Calculated properties

Cu_Si at the coincidence-site-lattice interface between Si-terminated CoSi₂(111) and N-terminated wurtzite AlN(0001̄) (areal solute density 1/1.10 nm⁻², commensurate 9:13 surface cells, θ = 13.9°, ε(AlN) = 0.7%, 0.7%) was studied in DFT (r2SCAN) (remark: not checked against measurements; an idealized interface, with no sites tried inside the AlN; the conductor would break within itself first; includes a transfer of charge that parted faces wouldn't have), where its free-surface segregation energy from a substitutional site in bulk CoSi2 (negative if bound) (solute on the AlN fracture surface) equals -0.48 eV.